{"formula": "Sc2GaTiO6", "sg": "R-3", "xc": "DFT-HSE06", "calculated least direct gap [eV]": 4.38, "density [g/cm³]": 3.96}
{"formula": "rhombohedral PdGa2O3", "sg": "R3m", "xc": "DFT-r2SCAN", "density [g/cm³]": 6.76, "energy above competing phases [meV/atom]": 331, "cohesive energy [eV/atom]": 4.46, "states at Fermi level [per eV per atom]": 0.15}
{"formula": "triclinic Na4FeOsW2O12", "sg": "P-1", "xc": "r²SCAN+U", "gain of the lowest order found, collinear or not, over the try's own [meV per magnetic atom]": 6.1, "gain of a non-collinear order with the crystal held [meV per magnetic atom]": 0.0, "gain of a non-collinear order over the lowest collinear one [meV per magnetic atom]": 0.0, "gain of a non-coplanar order over the lowest flat or collinear one [meV per magnetic atom]": 0.0, "lead of the lowest order, collinear or not, over parallel spins [meV per magnetic atom]": 81, "magnetisation with spins free to turn [T]": 0.00}
{"formula": "orthorhombic Ti3Cr2MnGe3", "sg": "Amm2", "xc": "DFT-r2SCAN", "shear modulus [GPa]": 79, "Young's modulus [GPa]": 195}
{"formula": "monoclinic NbMoO2", "sg": "P2_1/c", "xc": "DFT-r2SCAN", "remark": "the magnetic order is undecided", "magnetic moment [μB per atom]": 0.03}
{"formula": "tetragonal NbOF", "sg": "P4/mmm", "xc": "DFT-r2SCAN", "formation energy [eV per atom]": -2.77}
{"formula": "Ga5Ge2Bi", "sg": "Cm", "xc": "DFT-r2SCAN", "density [g/cm³]": 5.73, "energy above competing phases [meV/atom]": 49, "cohesive energy [eV/atom]": 2.99}
{"formula": "orthorhombic InVO4", "sg": "Pnma", "measured": "InVO4 (phase not stated): density 4.61 g/cm³ (crystalline phase)", "xc": "r²SCANh", "calculated least direct gap [eV]": 4.38, "density [g/cm³]": 5.20, "energy above competing phases [meV/atom]": 77}
{"formula": "rhombohedral Ag2GaIO6", "sg": "R3", "xc": "DFT-HSE06", "calculated band gap [eV]": 1.70}
{"formula": "cubic Y2WN4", "sg": "Fd-3m", "xc": "DFT-r2SCAN", "shear modulus [GPa]": 95, "Young's modulus [GPa]": 243}
{"formula": "tetragonal NaMn2NS", "sg": "P4mm", "xc": "DFT-HSE06", "calculated least direct gap [eV]": 2.15}
{"formula": "Zr2Nb5WFe11", "sg": "P-6m2", "xc": "DFT-r2SCAN", "formation energy [eV per atom]": -0.03}
{"formula": "orthorhombic LaAuRuO4", "sg": "Pmc2_1", "xc": "DFT-r2SCAN", "calculated least direct gap [eV]": 0.59}
{"formula": "cubic Zr15N16", "sg": "Im-3m", "xc": "DFT-r2SCAN", "formation energy [eV per atom]": -1.90}
{"formula": "monoclinic Zr4V3CrAs4", "sg": "Pm", "case": "double counting: fixed, bands: pbesol, kelvin: 600", "xc": "PBEsol+DMFT at 600 K with a fixed double counting, paramagnetic", "paramagnet's gap by DMFT [eV]": 0.0, "mass enhancement by DMFT": 1.45, "electronic heat capacity coefficient γ by DMFT, per formula unit [mJ/(mol K²)]": 29.3, "paramagnet's largest lasting local moment along one axis by DMFT [μB]": 0.89, "largest instantaneous local moment along one axis by DMFT [μB]": 2.20}
{"formula": "monoclinic Sn3Si3Bi", "sg": "P2_1/c", "xc": "DFT-r2SCAN", "volume [Å³ per atom]": 30.3}
{"formula": "tetragonal K2Nb5O9(001) surface", "sg": "P4/mmm", "xc": "DFT-r2SCAN", "surface energy [J/m²]": 0.95}
{"formula": "trigonal Mg3Rh2Sb4", "sg": "P3m1", "xc": "r²SCAN+rVV10", "volume [Å³ per atom]": 21.9}
{"formula": "hexagonal RbBeSb", "sg": "P6_3/mmc", "xc": "DFT-r2SCAN", "density [g/cm³]": 3.74, "energy above competing phases [meV/atom]": 192, "cohesive energy [eV/atom]": 2.56}
{"formula": "monoclinic TiTa3C", "sg": "P2_1/m", "xc": "DFT-r2SCAN", "volume [Å³ per atom]": 15.6}
{"formula": "Mn5S8", "sg": "C2/m", "xc": "r²SCAN+rVV10", "formation energy [eV per atom]": -0.88}
{"formula": "hexagonal RbSnSb", "sg": "P6_3mc", "xc": "HSE06 with spin-orbit coupling", "calculated band gap [eV]": 0.44}
{"formula": "cubic Rb3NaFe12O20", "sg": "F23", "xc": "r²SCAN+U", "magnetic moment [μB per atom]": 0.00}
{"formula": "D8m Cr5Si3", "xc": "DFT-r2SCAN", "magnetic moment [μB per atom]": 0.00}
{"formula": "monoclinic VTeS", "sg": "C2/m", "xc": "r²SCAN+rVV10", "remark": "the magnetic order is undecided", "magnetic moment [μB per atom]": 0.46}
{"formula": "Ba2HfReN5", "sg": "Pnma", "xc": "DFT-r2SCAN", "density [g/cm³]": 7.83, "energy above competing phases [meV/atom]": -90, "cohesive energy [eV/atom]": 5.86}
{"formula": "AgPSe", "sg": "Pnma", "xc": "r²SCAN+rVV10", "shear modulus [GPa]": 11, "Young's modulus [GPa]": 30}
{"formula": "Cs2SrCdI6", "sg": "P21/c", "xc": "r²SCAN+rVV10", "shear modulus [GPa]": 8, "Young's modulus [GPa]": 20}
{"formula": "triclinic Cu2NiO3", "sg": "P-1", "xc": "r²SCAN+U+rVV10", "volume [Å³ per atom]": 9.7}
{"formula": "InZrSbO6", "sg": "P21", "xc": "r²SCAN+rVV10", "volume [Å³ per atom]": 12.2}
{"formula": "Cu2ZnO4", "sg": "I41/a", "xc": "DFT-HSE06", "calculated band gap [eV]": 2.02}
{"formula": "Ca4HfAs4", "sg": "P212121", "xc": "r²SCAN+rVV10", "magnetic moment [μB per atom]": 0.00}